First-principles data

compound & system & theory & remark & O K-edge XANES onset energy at σ = 0.25 Mb [eV] & absorption-weighted mean photon energy ⟨E⟩ at the O K edge from 528 to 548 eV [eV] & X-ray absorption peak energy Ep (O K edge, 1st of 3 peaks) [eV] & O K-edge absorption peak energy (2nd of 3 peaks) [eV] & oxygen K-edge NEXAFS peak position (3rd peak out of 3) [eV] \\
\hline
reduced-density amorphous InGaZnO4 (ρ = 5.53 g cm⁻³) & O atom (neighbours Zn at 2.02 Å (which has 5 O), Zn at 2.06 Å (4 O), In at 2.17 Å (5 O), In at 2.22 Å (6 O)), pristine, quenched model 6, 1 eV broadening, energies calibrated against the measured ZnO peak & LAK with a full core hole on r²SCAN geometries & such values missed their lab check; a learned potential made the glass & 531.75 & 538.05 & 534.3 & 538.1 & 541.7 \\